Calculated properties

compound & space group & case & functional & work function Φ [eV] \\
\hline
PaPt3 & P63/mmc & (0001) surface & r²SCAN & 4.41 \\
UNiSi2 & Cmcm & (001) surface & r²SCAN & 3.99 \\
Ti$_{3}$N$_{4}$ & Cmmm & (021) surface plane & r²SCAN & 6.33 \\
Fe$_{2}$RhPt$_{2}$Al & P2/m & (111) surface plane & r²SCAN & 4.89 \\
CaAl$_{3}$ & Cmcm & (001) surface plane & r²SCAN & 3.98 \\
MgTa$_{2}$C$_{3}$ & C2/m & (131) surface plane & r²SCAN & 4.29 \\
Ni$_{2}$CuSi & I4/mmm & (100) surface plane, spin-unpolarized & GGA-PBEsol & 4.97 \\
FeRuPtGe & Pmn21 & (010) surface & r²SCAN & 4.68 \\
Ni2Ir11HgSn12Bi2 & R-3m & (0001) surface, another cut, no spin & r²SCAN & 4.24 \\
VFeRuAl & P4/nmm & (103) surface & r²SCAN & 4.30 \\
KPtGa$_{2}$ & P2$_{1}$/c & (001) surface plane & r2SCAN+rVV10 & 3.06 \\
V$_{3}$O & P4$_{2}$/mnm & (210) surface plane & r²SCAN & 3.85 \\
TmAl$_{2}$Ge$_{2}$ & P-3m1 & (0001) surface plane & r²SCAN & 4.07 \\
ZrPd6Sn & Fm-3m & (110) surface & r²SCAN & 4.19 \\
CaB$_{3}$N & P4/mbm & (201) surface plane & r²SCAN & 3.58 \\
MgCoGa2 & Pnma & (010) surface, no spin & r²SCAN & 3.94 \\
PbLa$_{2}$Sb$_{2}$Te$_{2}$Se & P4/nmm & (001) surface plane & GGA-PBEsol & 4.34 \\
Ni$_{8}$In$_{3}$GaTaTe$_{8}$ & P6$_{3}$/mmc & (10-10) surface plane, spin-unpolarized & r2SCAN+rVV10 & 4.48 \\
BaRuSi & P4/nmm & (001) surface plane & r²SCAN & 2.26 \\
WPt$_{2}$ & Immm & (110) surface plane & r²SCAN & 5.33 \\
Ti$_{9}$O$_{2}$N$_{8}$ & C2/m & (10-2) surface plane & r²SCAN & 2.96 \\
YHgHf$_{2}$N$_{2}$ & P6$_{3}$/mmc & (10-12) surface plane & r²SCAN & 3.38 \\
Mg$_{2}$Zr$_{3}$N$_{5}$ & C2/m & (010) surface plane & r²SCAN & 2.33 \\
Cu$_{2}$NiSi & I-4m2 & (111) surface plane, spin-unpolarized & r²SCAN & 4.73 \\